Simulation summary

compound	space group	system	theory	remark	result
Al3Ta	I4/mmm	(103) surface, outer planes as cut: Al/Al/Al/Ta at depths of 0.0/0.6/1.1/1.7 Å, axes: 3.8 × 3.8 × 8.6 Å	rev-vdW-DF2	not checked against measurements	specific surface energy (at mid-range chemical potentials) 1.76 J m⁻²; specific surface energy (Al-poor limit) 1.92 J m⁻²; specific surface energy (Al-rich limit) 1.60 J m⁻²
ZnO:Sb (P63mc, [Sb] = 2.6×10²¹ cm⁻³, 6.25% of Zn sites)	-	periodic array of neutral dopants, at the undoped r2SCAN lattice, site symmetry 1, no spin-orbit coupling	r2SCAN	not checked against measurements; another form is close in energy, and other methods may prefer it	penetration of the Fermi level into the conduction band of the impurity-free host with as many electrons in a uniform positive background 1.785 eV
c-boron monophosphide	-	point defect Liᵢ, q = +1, no scattering by free electrons or holes	PBEsol (partly with r2SCAN force constants) + T-matrix and Boltzmann transport	the same calculation in r2SCAN missed its lab check on dopants that give free carriers	threshold defect concentration (10% decrease in lattice thermal conductivity κ_lat, 300 K) 2.9e+19 per cm³; threshold defect concentration (50% decrease in lattice thermal conductivity κ_lat, 300 K) 5.3e+20 per cm³
isolated neutral Cr–Ni diatomic system	-	unrestricted formalism, lowest electronic state obtained	scalar-relativistic CCSD(T)	unlike r2SCAN's	net unpaired electron count at an internuclear distance of 1.2 Å 2
amorphous phase of InGaZnO₄ (270 K/ps quench)	-	O atom (bonded to 2 In and 1 Ga; 3.42 Å from the defect) at an O vacancy (charge +2; the missing O was bonded to 1 In, 1 Ga and 1 Zn; nearest metals In at 2.6 Å, Zn at 2.7 Å, Zn at 2.8 Å, Ga at 2.9 Å and In at 3.1 Å)	r2SCAN	not checked against measurements; a learned potential made the glass; includes a lasting rearrangement of the glass; without the cell's charged background, about 0.2 eV higher per unit of positive charge; with the core hole its sign may differ	initial-state O 1s core-level binding energy shift relative to the O average in the defect-free film -0.20 eV; initial-state chemical shift of the O 1s XPS binding energy from the same atom's defect-free value 0.28 eV
Cu4 supported on (2×1)-reconstructed Si₀.₅Ge₀.₅(100) with a single H bonded to each atom of every surface dimer	-	putative global minimum, unreacted with the surface	PBEsol	the same calculation in r2SCAN+rVV10 missed its lab check; rests on an intact structure that is metastable against reacting with the surface; the flat form isn't level	formation energy per atom relative to the bulk metal 1.21 eV; cluster binding energy per atom with respect to atoms in vacuum (> 0 if bound) 2.87 eV; E_frag (2 + 2 atoms, fragments adsorbed) 0.76 eV
amorphous mixed oxide of indium, gallium and zinc in the atomic proportions 1:4:1	-	In atom (bonded to 6 O at 2.06 to 2.62 Å), pristine, quenched model 2	LAK on r2SCAN geometries	such values missed their lab check, which had only other elements; a learned potential made the glass	QCC C_Q for In-115 -146 MHz
amorphous mixed oxide of indium, gallium and zinc in the atomic proportions 2:2:1	-	O atom (bonded to 2 In and 1 Ga; 2.87 Å from the defect) at interstitial H (charge +1; as a hydroxyl; nearest metals Ga at 2.4 Å, In at 2.5 Å, Ga at 2.5 Å, Zn at 2.6 Å and Ga at 2.9 Å)	LAK on r2SCAN geometries	such values missed their lab check; a learned potential made the glass	¹⁷O C_Q -3.47 MHz
gaseous InMe3(PMe3)	-	name: trimethyl(trimethylphosphine)indium	r2SCAN-D4//ωB97X-D3(BJ)	not checked against measurements	first vertical ionization energy 7.76 eV; adiabatic ionisation energy 6.92 eV
clean p(2×2) Si(100) with tilted (buckled) surface dimers and adsorbed CF	-	not dissociated, surface concentration 0.85E14 cm-2	ωB97M-V//r2SCAN+rVV10	the same calculation in r2SCAN+rVV10 missed its lab check; at best metastable, as a reacted form is lower in r2SCAN+rVV10	Ead (negative values indicate attraction to the surface) -3.18 eV
GaP(001)-2×2:H	-	reaction Mg(C5H5)2(g) + H* → MgC5H5* + C5H6(g) (exchange with a surface group; the molecule's C atom bonds to the surface group's H atom, and the rest of the molecule stays on the surface) at a surface P atom, dimers with one H each, 1.18 nm² simulation cell	rev-vdW-DF2//r2SCAN+rVV10	not checked against measurements	surface reaction barrier from the adsorbed reactant, E_act 0.98 eV; apparent barrier referenced to separated reactants 0.33 eV; backward barrier from the adsorbed products 0.63 eV; energetic span of the reaction path, desorption included (largest rise from any state to a later one) 0.98 eV
cubic diamond (carbon)	-	point defect Y_C, chemical potentials referenced to the elemental phases	HSE06	not converged with the cell's size; a hybrid suits this metal reservoir poorly; not checked against measurements	formation energy (EF = Eg/2) 16.34 eV; equilibrium charge state for a mid-gap Fermi level -1 e; formation energy at the VBM for charge state +2 15.53 eV; formation energy at the VBM for charge state +1 15.62 eV; formation energy at the VBM for charge state 0 16.63 eV; formation energy at the VBM for charge state -1 18.99 eV
tetragonal (P42/nmc) HfO2 with Al on 6.25% of the cation sites and F on 3.12% of the anion sites	-	stress-free, one quasi-random Hf30Al2O62F2 cell	LDA	the same calculation in r2SCAN+rVV10 missed its lab check	relative energy (polar Pca2_1 phase = 0) 32.7 meV per formula unit
5-layer stack of MoS2 in AbA BcB CaC AcA CaC stacking	-	stacking sequence read from the bottom up, capital letters denote anions	LDA	not checked against measurements; the LDA lacks long-range dispersion	binding energy per interface between layers 12.73 meV/Å^2
Janus 2H WSSe monolayer (no substrate) with substitutional Cl_Se	-	-	r2SCAN+rVV10	a further charge may be stable	thermodynamically stable charge state with the Fermi level at mid-gap 1 e
sinoite (disilicon dinitride oxide)	-	point defect Be_Si	r2SCAN	-	d_min(Be–O), q = 0 1.55 Å; displacement of Be from the lattice site in charge state 0 0.04 Å; d_min(Be–O), q = -1 1.57 Å; displacement of Be from the lattice site in charge state -1 0.09 Å
N-vacancy defect near the interface between SiO₂ and GaN(1-100)	-	distance from interface 2 into GaN = 6.2 Å, 4 bonds to Ga	r2SCAN	one site in one model; the same calculation in HSE06 missed its lab check	disproportionation energy U_eff for 2 D^q → D^(q+1) + D^(q−1), q = +2 0.00 eV; disproportionation energy U_eff for 2 D^q → D^(q+1) + D^(q−1), q = +1 2.52 eV; disproportionation energy U_eff for 2 D^q → D^(q+1) + D^(q−1), q = 0 0.21 eV
α-cristobalite SiO₂(101) slab bearing 4.9 single silanols (≡Si-OH) per square nanometer of surface	-	band of the O-H stretch of OH bonded to Hf (the highest in wavenumber of 3 such; one mode per cell) at the reacting site before the step Hf-O-H* + SiCl4 → Hf-O-SiCl3* + HCl (earlier: HfCl4 binds at O-H and loses Cl as HCl, then H2O replaces the grafted group's Cl with OH, releasing HCl (three times)), 1.6 nm² supercell	r2SCAN+rVV10	-	bond length averaged over the stretching bonds 0.954 Å; bond-parallel Cartesian force constant k∥ between the two bonded atoms 53.3 eV/Å²
isolated neutral S–Ir diatomic system	-	most stable electronic state found, E = 0 for the dissociated atoms	scalar-relativistic r2SCAN	not checked against measurements	interaction energy at a separation of 0.3 Å 7221.5 eV; interaction energy at a separation of 0.35 Å 4842.2 eV; interaction energy at a separation of 0.4 Å 3355.9 eV; interaction energy at a separation of 0.45 Å 2370.9 eV; interaction energy at a separation of 0.5 Å 1707.1 eV; interaction energy at a separation of 0.6 Å 943.3 eV
interstitial F at the metastable form of the coincidence interface of Al3Sc(111) with N-terminated wurtzite AlN(000-1)	-	most stable site, one solute atom per 1.16 nm², matched at 4:13 surface cells, rotated by 13.9°, AlN strained by 3.2% and 3.2%	r2SCAN	an idealized interface, with no sites tried inside the AlN; the clean interface may be only metastable	r_min(F–Al) measured from the solute 2.09 Å; r_min(F–Sc) measured from the solute 2.11 Å; r_min(F–N) measured from the solute 2.52 Å; magnetic moment of the F solute (Hirshfeld) 0.00 Bohr magnetons; Voronoi volume VV of solute F 13.4 Å³
hydroxylated (-111) surface of monoclinic HfO₂ with 2.3 terminal OH/nm² and 2.3 bridging OH/nm²	-	band of the O-H stretch of hydrogen-bonded OH bonded to two Hf (the lower in wavenumber of 2 such; one mode per cell) at the reacting site after the step O-H* + Hf(OMe)4 → O-Hf(OMe)3* + MeOH, 1.3 nm² supercell	r2SCAN+rVV10	not checked against measurements; the product may have lower forms	IR band intensity per simulation cell (electric field along the surface normal) 17 km/mol
polar orthorhombic HfO₂ (space group 29) with cation-site Gd at 6.25% and compensating O vacancies on 1.56% of the O sublattice	-	(001) film, -3% biaxial strain, one Hf₃₀Gd₂O₆₃ SQS	r2SCAN+rVV10	not checked against measurements	average clamped static dielectric constant 19.8; out-of-plane static relative permittivity of the film, strain-clamped 22.1; ε∞ (mean) 4.72; ε11^S (static, a = long axis) 17.2; low-frequency dielectric constant along [010], clamped cell 20.0; static dielectric constant along the polar c axis at fixed strain 22.1
Si-doped GaAs (F-43m, 6.9×10²⁰ cm⁻³, 3.12% of Ga sites substituted)	-	neutral dopants arranged periodically, fixed undoped r2SCAN cell, without spin-orbit interaction	r2SCAN	not checked against measurements	band velocity renormalization v/v_undoped at the Fermi surface (corrected for Brillouin-zone folding) 0.99; unfolded-band spectral weight at kF 84 %; Si-projected weight of the band at EF 6.2 %; percentage contribution of the replaced atom to the undoped band at the Fermi level 1.9 %
B2 RuGa	-	-	r2SCAN	not checked against measurements	(ħω_p)² 57.9 eV²
atomic O adsorbed on Ru(0001) precovered with 2.9 tmm per nm²	-	1.02 nm² cell, tmm: trimethylenemethane	rev-vdW-DF2	-	net atoms-in-molecules (AIM) charge of the adsorbate -0.88 e; Δφ on adsorption 0.11 eV; highest harmonic vibrational frequency of the adsorbate 467 cm^-1
the fcc Cu(111) / FeB-type TiSi(010) junction	-	listed from the bottom up, matched at 12:2 surface cells, strained by up to 0.7%, close-packed rows parallel	r2SCAN + Landauer transport	this method missed its lab check on sharp joins of pure metals; an idealized interface; it has moments that may be an artifact	resistance-area product 6.02 fΩ m²; mean electron reflectivity seen from the lower Cu 89.5 %; mean electron reflection probability, upper TiSi side 52.0 %; ballistic Landauer conductance per unit area 0.1176 ×10¹⁵ S/m²
N on O's site in amorphous Ga-Zn oxide (Ga:Zn = 5:1)	-	at an O site originally bonded to Ga at 1.81 Å, Ga at 1.84 Å, Zn at 2.08 Å	HSE06	a learned potential made the glass; not checked against measurements, and a related check on crystals missed; one site in one model	O vacancy filling energy relative to ½N₂ (q = 0 empty, q = -1 filled, EF at the CBM, negative if exothermic) -0.31 eV; O vacancy filling energy relative to ½N₂ (q = +2 empty, q = -1 filled, EF at the CBM, negative if exothermic) -1.68 eV
MoO(NH2)Cl adsorbed on Mo/N-terminated β-Mo2N(001)	-	-	rev-vdW-DF2	-	shortest bond between an Mo atom of the adsorbate and an Mo atom of the surface 2.65 Å; nearest-neighbour Cl_ads–Mo_surf distance 2.51 Å; nearest-neighbour N_ads–Mo_surf distance 2.17 Å; nearest-neighbour O_ads–Mo_surf distance 2.02 Å; Mo–Cl bond length in the adsorbate 2.60 Å; Mo–N bond length in the adsorbate 2.14 Å
wurtzite ZnO with Be on 8.33% of the cation sites	-	stress-free, one quasi-random Zn44Be4O48 cell	r2SCAN+rVV10	-	volume per cation 22.40 Å³; c-to-a ratio 1.612; mean internal coordinate u 0.3796
bixbyite diindium trioxide	Ia-3, cubic	point defect Na_In, In(C2) site, charge q = 0, n_def = 1e20 cm⁻³	PBEsol (partly with r2SCAN force constants) + T-matrix and Boltzmann transport	the same calculation in r2SCAN missed its lab check	κph at T = 200 K 15.4 W/m-K; κph at T = 400 K 7.80 W/m-K; κph at T = 600 K 5.46 W/m-K
As₂Se₃ (diarsenic triselenide)	C2/m, monoclinic	point defect Si_As, Wyckoff position 4i, 6-fold coordinated by Se, average bond length 2.68 Å	r2SCAN+rVV10	-	d_min(Si–Se), q = +1 2.42 Å; displacement of Si from the lattice site in charge state +1 0.07 Å
Mo(110), with half a layer of O in threefold hollows (2×1)	-	surface Mo atom (bonded to O and 10 Mo, and to N and C of the adsorbate; 1.1 Å below the adsorbate-free surface's top heavy atom) beside reacted imidazole (split into C3H3N2 (on Mo) and H (on Mo)), coverage 0.89 per nm²	r2SCAN+rVV10	other products may be lower	Mo–O bond length 2.08 Å; d_min(Mo–Mo) 2.64 Å; longest Mo-Mo bond distance 3.19 Å; Mo–N bond length to the adsorbate 2.31 Å; Mo–C bond length to the adsorbate 2.51 Å